Computed values

With rev-vdW-DF2//r²SCAN+rVV10, we obtain for GaN(0001), with OH on three in four of the top Ga atoms and H2O on the rest, after adsorbing 7.6 HF per nm² (1.05 nm² cell) (remark: a rebuilt layer, which a real surface needn't reach; the polar slab has an unscreened field; the starting surface has a lower form) an E_vac(modified) − E_vac(unmodified), each relative to the potential deep in the slab of 0.69 eV.
Calculations on the dimer-reconstructed Ge(100)-(2×1) surface, each dimer atom capped by one H, after uptake of 1.6 HF nm⁻² (1.28 nm² cell) with RPBE//r²SCAN+rVV10 (remark: a rebuilt layer, which a real surface needn't reach; r2SCAN+rVV10 missed its lab check on level shifts) yield an E_vac(modified) − E_vac(unmodified), each relative to the potential deep in the slab of 0.33 eV.
Calculations on the rearranged hydroxylated hexagonal La₂O₃(0001) surface with OH groups, after substitution of Br for 2.5 OH per nm² (1.20 nm² cell) with r²SCAN+rVV10 (remark: a rebuilt layer, which a real surface needn't reach) yield an E_vac(modified) − E_vac(unmodified), each relative to the potential deep in the slab of 1.29 eV.
With r²SCAN+rVV10, we obtain for α-quartz SiO2(10-10) with 7.6 vicinal silanols per nm², after adsorbing 1.5 HF per nm² (1.31 nm² cell) an E_vac(modified) − E_vac(unmodified), each relative to the potential deep in the slab of 0.03 eV.